formula; symmetry; system; method; remark; total magnetic moment per cell [μ_B]; highest spin magnetic moment among all atomic sites [μ_B]
ordered BaZr0.5Ti0.5O3; Fm-3m, #225; nitrogen incorporated on the oxygen sublattice, 1 in 24; DFT-PBEsol; -; 1; 0.485
zinc-blende GaN; F-43m; C substituting for N, 1 in 16; DFT-PBE; doubtful; 0.344; 0.071
PbSbO2Cl; Cmcm; In substituting for Pb, 1 in 6; DFT-r2SCAN; -; 1; 0.193
WMoO6; P4mm; N substituting for O (next to 1 W), 4.17% N; DFT-PBE; -; 1; 0.411
beta-InSe; -; cadmium incorporated on the indium sublattice, under -4.5% of biaxial strain in the (0001) plane, 1 in 16; PBE+D3(BJ); doubtful: the moment doesn't fit the electron count, so bands are partly filled on this k-mesh; 0.551; 0.027
GaAl2As3; P3m1; neutral As vacancy (next to 3 Al and 1 Ga), 24-atom cell; DFT (LDA); doubtful: the moment doesn't fit the electron count, so bands are partly filled on this k-mesh; 0.781; 0.138
Mg3P2; P-3m1, #164; neutral native phosphorus interstitial, 30-atom cell; DFT-PBEsol; doubtful; 0.381; 0.046
TiSiC2; P3m1; neutral Si vacancy (site 3 of 4), 48-atom cell; DFT-PBEsol; doubtful: the moment doesn't fit the electron count, so bands are partly filled on this k-mesh; 1.21; 0.124
ordered KBr0.75Cl0.25; Im-3m, #229; sulfur incorporated on the bromine sublattice, 1 in 12; optB88-vdW; -; 0.996; 0.450
Sb4S3SeTe2; -; neutral Te vacancy (6-fold site) in a sheet, 20-atom cell; DFT-PBEsol; doubtful; 0.211; 0.025
Al3PAs2; Cm, #8; neutral missing aluminum atom (site 4 of 6), 36-atom cell; PBE+D3; doubtful: the moment doesn't fit the electron count, so bands are partly filled on this k-mesh; 0.775; 0.140
GeSi2O6; C2, #5; neutral missing germanium atom, 36-atom cell; DFT-r2SCAN; -; 4; 0.691
Ba2SrTi3O9; P4mm, #99; chlorine incorporated on the oxygen sublattice (site 6 of 6), 11.1% Cl; DFT-PBEsol; doubtful; 0.184; 0.076
Be3ZnTe4; R3m; Ag substituting for Be (site 1 of 3), 1 in 12; PBE0; doubtful; 0.000; 0.000
stishovite (SiO2); P42/mnm; N substituting for O, 1 in 16; PBE+D3; -; 1; 0.683
ordered Sn0.125Si0.875; I-42m, #121; cobalt incorporated on the silicon sublattice (site 1 of 3), 1 in 28; mBJ; -; 1; 1.068